Calculated properties

Formula  Space group  Case  Functional  Result
Ga4BPAs4  Imm2  +2% biaxial strain parallel to (100), zero out-of-plane strain  BLYP  elastic strain energy 8.114 meV atom⁻¹; average in-plane normal stress (+ tensile, − compressive) 2.728 GPa
HfZr3S8  C2/m  shear strain of +3.6% between the [010] and [100] directions  rev-vdW-DF2  elastic strain energy 1.422 meV atom⁻¹; tangential stress 0.560 GPa
Sb4Te3  R-3m  under uniaxial strain of -3% in the [11-20] direction  DFT (r2SCAN)  elastic strain energy 4.653 meV atom⁻¹; uniaxial stress (tension positive) -1.515 GPa
Ir6NiRu  Cmmm  -1.2% equibiaxial strain in (001)  MACE-MPA-0 (machine-learned potential)  elastic strain energy 9.943 meV atom⁻¹; average in-plane normal stress (+ tensile, − compressive) -9.558 GPa
In5AlP4As2  P3m1  +3% biaxial strain parallel to (11-20), zero out-of-plane strain  GFN1-xTB (tight binding)  elastic strain energy 19.49 meV atom⁻¹; average in-plane normal stress (+ tensile, − compressive) 3.772 GPa
Ga2Al8P4Sb5As  C2  +1% equibiaxial strain in (001)  CHGNet 0.3.0 (machine-learned potential)  elastic strain energy 0.777 meV atom⁻¹; average in-plane normal stress (+ tensile, − compressive) 0.439 GPa
Pb6S2SeTe3  Pmmm  -0.75% equibiaxial strain in (001)  DFT (r2SCAN)  elastic strain energy 1.042 meV atom⁻¹; average in-plane normal stress (+ tensile, − compressive) -0.715 GPa
Sn4Ge10SiC  P1  -0.75% equibiaxial strain in (001)  GFN1-xTB (tight binding)  elastic strain energy 0.690 meV atom⁻¹; average in-plane normal stress (+ tensile, − compressive) -0.515 GPa
W2TiMoS8  P3m1  -1.6% equibiaxial strain in (0001)  rev-vdW-DF2  elastic strain energy 7.909 meV atom⁻¹; average in-plane normal stress (+ tensile, − compressive) -4.468 GPa
HfTi2Cu4Si4  Imm2  +1% biaxial strain in the (010) plane  CHGNet 0.3.0 (machine-learned potential)  elastic strain energy 1.330 meV atom⁻¹; average in-plane normal stress (+ tensile, − compressive) 1.490 GPa
BiSb3S2Se2Te2  Pm  under uniaxial strain of -1.2% in the [100] direction  rev-vdW-DF2  elastic strain energy 0.744 meV atom⁻¹; uniaxial stress (tension positive) -0.669 GPa
Mn3Ge  P6_3/mmc  under uniaxial strain of +0.8% in the [1-100] direction  SevenNet-0 (machine-learned potential)  elastic strain energy 0.257 meV atom⁻¹; uniaxial stress (tension positive) 0.893 GPa